DFT results

With transition-state theory on ωB97M(2)//PBE0-D3(BJ), we obtain for the gas-phase reaction AlH3(NMe3) + H2O → AlH2(OH)(NMe3) + H2 (remark: not checked against measurements; the barrier from the reactants' complex may be much higher) a log10 of the pseudo-first-order rate coefficient (s⁻¹) at 200 °C under 100 Pa of the co-reactant of -1.2, a log10 of the pseudo-first-order rate coefficient (s⁻¹) at 300 °C under 100 Pa of the co-reactant of -0.5 and a log10 of the pseudo-first-order rate coefficient (s⁻¹) at 400 °C under 100 Pa of the co-reactant of 0.0. With B3LYP-D4/C-PCM with no outer waters, we obtain for aqueous [Cu(C4H5O6)(H2O)5]⁺ (octahedral, doublet, ligand bound by 1 carboxyl O, protonated at alcohol O ×2 and carboxyl O; ligand, in any protonation state: L-tartrate) a highest normal-mode frequency (harmonic) of 3841 1/cm. With GGA-PBEsol, we obtain for Hf₀.₅Zr₀.₅O₂:Er (Pca2₁, 6.25% cation-site substitution, 1.56% of O sites vacant for charge balance) (film orientation (111), 0% biaxial strain, Hf₁₅Zr₁₅Er₂O₆₃ simulation cell, one quasi-random structure) (remark: not checked against measurements) a mean static relative permittivity at constant strain of 24.1, a static relative permittivity ε_r along the film normal at constant strain of 23.8, an orientationally averaged ε_∞ of 5.25, a low-frequency dielectric constant along [100], the long axis, at constant strain of 21.0, a static relative permittivity ε_r along the b axis at constant strain of 26.0 and a static dielectric constant along the polar c axis at fixed strain of 25.4. Calculations on the reaction CH3CH(CH3)NC(CH3)NC(CH)CH3* → CH3CH(CH3)NC(CH3)N* + CH3CCH* on Co/Si-terminated CoSi(100) with optB88-vdW//rev-vdW-DF2 (remark: not checked against measurements) yield a reaction energy for separately adsorbed reactants and products of -0.07 eV. With transition-state theory on optB88-vdW//r²SCAN+rVV10, we obtain for the reaction Hf(MeCp)2Me2 → Hf(MeCp)2Me* + Me* (Hf(MeCp)2Me2 = dimethylbis(methylcyclopentadienyl)hafnium) on amorphous Al₂O₃ with 7.2×10¹⁴ OH/cm² (lateral cell area 2.22 nm², under 10 Pa of gas) (remark: r2SCAN+rVV10 missed its lab check on sticking probabilities; a lower path may exist; includes a surface proton's move; one patch of a glass that a learned potential made; the slab has a lower form; with estimated vibrations) a log10 of the first-order rate constant for reaction of the adsorbed species, in s⁻¹, at 250 °C of 1.0. Calculations on perovskite-type BiScO₃ (SG R3c, σ_ij = 0, pseudocubic a ≤ b ≤ c) with DFT-LDA (remark: not checked against measurements) yield an average bond angle at the anions bridging octahedra of 148.5 degrees and a max(abs(α − 90°), abs(β − 90°), abs(γ − 90°)) of 0.6 degrees. Calculations on the aqueous cleavage of the Si-O bond of Si(OPO(OH)2)(OSiH3)2-OSiH3 (a cluster model of SiO2) by water (associative pathway in pure water, 3 extra explicit H2O) with ωB97M-V/SMD//B3LYP-D4 (remark: this method missed its lab check) yield a ΔG(separated reactants → reactant complex) at 25 °C of -17.9 kJ mol⁻¹, a ΔG of TS1 for Si-O bond formation at 25 °C with respect to the separate reactants of 23.5 kJ mol⁻¹, a ΔG of the first intermediate (adduct) vs. separated reactants at 25 °C of 22.0 kJ mol⁻¹, a Gibbs energy ΔG of transition state 2 (transfer of hydrogen) relative to the infinitely separated reactants at 25 °C of 29.3 kJ mol⁻¹, a Gibbs free energy change from the separated reactants to the second intermediate, an adduct, at 25 °C of 24.2 kJ mol⁻¹ and a free energy of adduct intermediate IM3 with respect to the isolated reactants at 25 °C of 36.7 kJ mol⁻¹. Calculations on an In atom (bonded to 6 O; 3.83 Å from the defect) at an O vacancy (charge +2; the missing O was bonded to 2 In and 1 Zn; nearest metals In at 2.5 Å, In at 2.5 Å, Zn at 2.6 Å, Ga at 2.7 Å and Ga at 3.4 Å) in a-InGaZnO (In:Ga:Zn = 2:1:1) with r²SCAN (remark: not checked against measurements; a learned potential made the glass; without the cell's charged background, about 0.2 eV higher per unit of positive charge; with the core hole its sign may differ) yield an initial-state In 1s core-level binding energy shift relative to the In average in the defect-free film of -0.52 eV and an initial-state contribution to the In 1s binding energy shift, referenced to the same atom with no defect present of 0.09 eV. With rev-vdW-DF2 on r²SCAN+rVV10 geometries, we obtain for In adatom on a free-standing 1T-HfSe₂ monolayer with a nearest-neighbour Se divacancy across the layer, one vacancy in the top and one in the bottom face (remark: the same calculation in r2SCAN+rVV10 missed its lab check; the empty opening is metastable) a depth of the deepest binding site below the free-atom energy (positive if bound) of 2.27 eV and an energy of the most strongly bound site measured from the adatom state on the pristine sheet of -0.07 eV. With harmonic transition-state theory on RPBE//rev-vdW-DF2, we obtain for CH₂CHCH₂O* → CHCHCH₂O* + H* on Co(0001) a log10(k_1/s⁻¹), forward step, T = 200 °C of 7.3, a log10(k_1/s⁻¹), forward step, T = 300 °C of 8.3, a log10(k_1/s⁻¹), forward step, T = 400 °C of 9.1 and a log10 of the reverse rate constant in s⁻¹ at 300 °C, per site at unit coverages of 8.6. With ωB97M(2)//PBE0-D3(BJ), we obtain for the gas-phase reaction Si(CH3)3(N(C(CH3)(NCH3))(CH3)) → Si(CH3)3(N(C(CH3)(N))(CH3)) + CH3 an enthalpy of reaction at 298 K of 326.4 kJ mol⁻¹. Calculations on the etch step (*O)Si(OH)3 + H3PO4(g) → *OH + Si(OH)3(OPO(OH)2)(g) (H3PO4 breaking the last Si-O back bond; once the site has reacted with 2 H2O) on α-cristobalite SiO₂ cut along the (101) plane and hydroxylated to 4.9 Q³ Si–OH groups per nm² (in-plane cell area of 1.63 nm²) with transition-state theory on HSE06-D3(BJ)//r²SCAN+rVV10 (remark: r2SCAN+rVV10 missed its lab check on barriers) yield a log10 of the forward rate per vacant site (s⁻¹) from the gas at a reactant partial pressure of 1 Torr and 250 °C of -7.1, a log10 of the forward rate per vacant site (s⁻¹) from the gas at a reactant partial pressure of 1 Torr and 600 °C of -4.6, a log₁₀ of the surface reaction rate constant k (s⁻¹) from the adsorbed state at 25 °C of -20.9, a log₁₀ of the surface reaction rate constant k (s⁻¹) from the adsorbed state at 250 °C of -6.7 and a log₁₀ of the surface reaction rate constant k (s⁻¹) from the adsorbed state at 600 °C of 0.8.